crystal; space group; system; functional; remark; result; measured
In5BP4Sb2; Pm; -; r2SCAN; -; ΔHf -0.17 eV atom⁻¹; -
Mg5HgS4Se2; P3m1; (11-20) biaxial strain, ε = -4.5%; WC; -; calculated bandgap energy 1.22 eV; -
Mg2NiAg; Fm-3m; -; r2SCAN; -; "c44 59.16 GPa; Poisson's ratio (Voigt–Reuss–Hill average) 0.322; polycrystalline longitudinal elastic wave velocity vl 4.745 km s⁻¹; transverse wave speed cT in a polycrystalline solid 2.430 km s⁻¹; elastic Debye temperature θD 322.5 K"; -
B2 NiMn; Pm-3m; +0.5% biaxial strain in the (001) plane; r2SCAN; -; calculated bandgap energy 0.00 eV; unstrained NiMn (L1_0, P4/mmm): band gap = 0 eV (a metal, no gap)
BaSrY2O5; P-1; -1.5% biaxial strain in the (001) plane; optPBE-vdW; -; calculated direct gap Eg,dir 3.251 eV; -
Ti2V4MoWGe4; Cm; -; r2SCAN; -; "crystallographic density Dx 8.057 g/cc; average nearest-neighbor distance ⟨dNN⟩ 2.590 Å; unit cell dimension a 9.352 Å; length of lattice vector b 6.203 Å; lattice parameter c 6.601 Å; conventional unit-cell parameter β 110.6 degrees"; -
WSb2; Pnnm; -; WC; -; density of states N(E) averaged over approximately EF ± 0.2 eV 0.836 states/eV per atom; -
Na2InGaS4; Amm2; -; HSE06; doubtful; hole conductivity effective mass (directional harmonic mean) 1.617 m0; -